Simulation summary

Compound	Symmetry	System	Method	Mean density of states in a window of roughly ±0.4 eV centred on EF [states/eV per atom]
Ga1 Ni1 Zr4	I422, tetragonal	Zn_Ni defect, 1 out of 4	v2-sregTM	1.101
Mo1 Ta7	Pmmm, orthorhombic	W_Ta defect (site 4 of 5), 1 out of 28	HSE06 hybrid DFT	0.874